Ru5Rh (Cm, #8), Ag as a dilute alloying solute / r2SCAN / solution energy of Ag 1.70 eV / enthalpy of solution of Ag at saturation 1.70 eV / volume change per Ag solute atom 3.3 Å³
TiNbC2 (R-3m), dilute Ag solute / r2SCAN / solution energy of Ag 4.52 eV / enthalpy of solution of Ag at saturation 4.52 eV / volume change per Ag solute atom 14.2 Å³
Fe2CoSn (F-43m, #216), Ag as a dilute alloying solute / r2SCAN / solution energy of Ag 0.50 eV / enthalpy of solution of Ag at saturation 0.50 eV / volume change per Ag solute atom 9.4 Å³
HfZrC2 (P4/mmm, #123), Ag as a dilute alloying solute / r2SCAN / solution energy of Ag 3.72 eV / enthalpy of solution of Ag at saturation 3.72 eV / volume change per Ag solute atom 16.1 Å³
PtGe2 (Pnnm, #58), Ag as a dilute alloying solute / r2SCAN / solution energy of Ag 0.87 eV / enthalpy of solution of Ag at saturation 0.87 eV / volume change per Ag solute atom 4.5 Å³ / binding energy Eb of the Ag–vacancy pair 0.49 eV
Mo3B2 (P4/mbm, #127), Ag as a dilute alloying solute / r2SCAN / solution energy of Ag 1.84 eV / enthalpy of solution of Ag at saturation 1.84 eV / volume change per Ag solute atom 1.0 Å³
TaNb8 (I4/mmm, #139), Ag as a dilute alloying solute / r2SCAN / solution energy of Ag 0.55 eV / enthalpy of solution of Ag at saturation 0.55 eV / volume change per Ag solute atom -1.4 Å³
Ir3Si2 (P-3m1), dilute Ag solute / r2SCAN / solution energy of Ag 1.60 eV / enthalpy of solution of Ag at saturation 1.60 eV / volume change per Ag solute atom 4.3 Å³
W8Cr (I4/mmm), dilute Ag solute / r2SCAN / solution energy of Ag 2.30 eV / enthalpy of solution of Ag at saturation 2.30 eV / volume change per Ag solute atom 0.7 Å³
V2B3 (Cmcm, #63), Ag as a dilute alloying solute / r2SCAN / solution energy of Ag 3.46 eV / enthalpy of solution of Ag at saturation 3.46 eV / volume change per Ag solute atom 5.3 Å³
SnGe3 (P-4m2, #115), Ag as a dilute alloying solute / r2SCAN / solution energy of Ag 1.43 eV / enthalpy of solution of Ag at saturation 1.43 eV / volume change per Ag solute atom 2.8 Å³
Ti8C2N3 (C2/m), dilute Ag solute / r2SCAN / solution energy of Ag 2.08 eV / enthalpy of solution of Ag at saturation 2.08 eV / volume change per Ag solute atom 3.0 Å³